Computed values

At the r²SCANh level, PbUO8Se2 (space group Pmc21) shows a formation energy from the elements of -1.80 eV atom⁻¹. According to r2SCAN, ZrMnGe (space group Pnma) has a formation energy from the elements of -0.71 eV atom⁻¹. According to revTPSS, ZnPd7 (space group Fm-3m) has a formation energy from the elements of -0.18 eV atom⁻¹. According to r2SCAN, MgPt2Si2 (space group C2/m) has a formation energy from the elements of -0.73 eV atom⁻¹. At the r2SCAN level, CdNa4P2 (space group R-3m) shows a formation energy from the elements of -0.46 eV atom⁻¹. At the r2SCAN level, K3Cr11S18 (space group C2/m) shows a formation energy from the elements of -1.17 eV atom⁻¹. At the r²SCAN+rVV10 level, CuP4S3Br (space group P-1) shows a formation energy from the elements of -0.26 eV atom⁻¹. At the r2SCAN level, Ni5Co (space group P4/mmm) shows a formation energy from the elements of 0.00 eV atom⁻¹. At the r²SCAN+rVV10 level, BeZnSi2P4 (space group I-4) shows a formation energy from the elements of -0.41 eV atom⁻¹. According to r²SCAN+rVV10, Nb3MoRu (space group Cmcm) has a formation energy from the elements of -0.25 eV atom⁻¹. At the r²SCAN+rVV10 level, Cd2SbAs2Cl (space group C2/c) shows a formation energy from the elements of -0.42 eV atom⁻¹. According to r²SCAN+U+rVV10, FeTe3O7Cl (space group P21/c) has a formation energy from the elements of -1.24 eV atom⁻¹. At the r2SCAN level, KGe2N3 (space group Cmc21) shows a formation energy from the elements of -0.27 eV atom⁻¹. At the r2SCAN level, GaZnAgTe3 (space group Cm) shows a formation energy from the elements of -0.40 eV atom⁻¹. At the r²SCAN+rVV10 level, Rh2Sc7Se2 (space group Imm2) shows a formation energy from the elements of -1.09 eV atom⁻¹. At the r²SCAN+rVV10 level, Al2BiP (space group I-42d) shows a formation energy from the elements of -0.30 eV atom⁻¹. According to r²SCAN+rVV10, BeGeAsP (space group Cc) has a formation energy from the elements of -0.29 eV atom⁻¹. According to r²SCAN+rVV10, InAsS (space group Pnma) has a formation energy from the elements of -0.45 eV atom⁻¹. At the r2SCAN level, NdTa2O6F (space group Imma) shows a formation energy from the elements of -3.40 eV atom⁻¹. At the r2SCAN level, CaRu2Ga3 (space group Cmcm) shows a formation energy from the elements of -0.43 eV atom⁻¹. At the r2SCAN level, antifluorite dipotassium telluride shows a formation energy from the elements of -1.23 eV atom⁻¹. At the r2SCAN level, Ba2OTe (space group P4/nmm) shows a formation energy from the elements of -2.49 eV atom⁻¹. According to r2SCAN, PdV2N (space group P63/mmc) has a formation energy from the elements of -0.81 eV atom⁻¹. At the HSE06 level, La2CaSe4 (space group I-42d) shows a formation energy from the elements of -2.26 eV atom⁻¹.